## As2 Ge2 Nb1 Ti1 in P4mm
LDA results
E_form: -0.61 eV/atom

## Ge1 O6 Pd2 in C2/m
RPA@r2SCAN results
E_form: -0.81 eV/atom

## Mo2 Pt2 Se7 Te1 in P3m1
LDA results
remark: doubtful: it includes the strain energy of another functional's geometry
E_form: -0.32 eV/atom

## intermetallic ZnTi in P-6m2
MACE-MPA-0 (machine-learned potential) results
E_form: -0.02 eV/atom

## Sn7C in Cm
r²SCAN results
E_form: 0.44 eV/atom

## Cd5 Mg2 S1 Te6 in R3m
PBEsol results
E_form: -0.54 eV/atom

## intermetallic WAg2Cu in I4/mmm
HSE06 results
remark: doubtful: it includes the strain energy of another functional's geometry
E_form: 0.97 eV/atom

## Cs2 Li1 Mn2 Na1 Te4 in C222
r²SCAN results
remark: not the ground state
E_form: -1.05 eV/atom

## Li1 N1 S1 Sr2 in P4/mmm
PET-OMat-S (machine-learned potential) results
E_form: -1.13 eV/atom

## Hg2 Pb1 Se1 Te3 Zn1 in Pmm2
HSE06 results
E_form: -0.33 eV/atom

## Cs4TlCl5 (cesium thallium chloride) in I4
MS-B86bl results
remark: doubtful: it includes the strain energy of another functional's geometry
E_form: -1.75 eV/atom

## K2ZnO2 (potassium zinc oxide) in Ibam
SevenNet-0 (machine-learned potential) results
E_form: -1.35 eV/atom

## intermetallic CaGa6 in P4/mmm
r2SCAN+SOC results
E_form: -0.29 eV/atom

## Sc2InAlN4 (scandium indium aluminum nitride) in R3m
vdW-DF-cx results
E_form: -1.33 eV/atom

## RbNiBiF6 (rubidium nickel bismuth fluoride) in P3
r²SCAN results
E_form: -2.55 eV/atom

## C1 O3 Rb1 in R-3c
SevenNet-l3i5 (machine-learned potential) results
E_form: -1.47 eV/atom

## intermetallic BaPtSn3 in I4mm
optPBE-vdW results
E_form: -0.69 eV/atom

## ZrIrP (zirconium iridium phosphide) in P-62m
PBEsol results
E_form: -1.19 eV/atom

## GaAlN2 (gallium aluminum nitride) in P3m1
r²SCAN results
E_form: -1.18 eV/atom

## SrGdAu2Ga2 in P-3m1
PBEsol results
E_form: -0.76 eV/atom

## BaCaOS in P63mc
r2SCAN+D3(BJ)-ATM results
E_form: -2.66 eV/atom

## Hf2 Se3 Ta1 Te3 in P3m1
r²SCAN results
remark: doubtful: it includes the strain energy of another functional's geometry
E_form: -1.03 eV/atom

## C3 Ge5 in R3m
MS0 results
E_form: 0.51 eV/atom

## Fr2PdPtH4 (francium palladium platinum hydride) in Amm2
PBEsol+SOC results
remark: doubtful: it includes the strain energy of another functional's geometry
E_form: -0.29 eV/atom